CCSD(T)-corrected RPA+rSE//r2SCAN+rVV10 run on CH4 adsorbed on H-terminated Si(111), with one H on each top Si atom, coverage 0.87 per nm², intact (remark: not checked against measurements) finished: adsorption energy (negative if bound) = -0.08 eV
r2SCAN+rVV10//rev-vdW-DF2 run on CH3I* dissociation to CH3* + I* at the (111) surface of molybdenum (remark: not checked against measurements) finished: reaction energy (each species adsorbed separately) = -2.41 eV